Calculated properties

* gas-phase reaction HiPr-amd → CH3CH(CH3)NC(CH3)NC(CH3)CH3 + H2, HiPr-amd: N,N'-diisopropylacetamidine: rev-vdW-DF2//PBE0-D3(BJ) (remark: not checked against measurements) enthalpy change for the reaction at 298 K 85.3 kJ mol⁻¹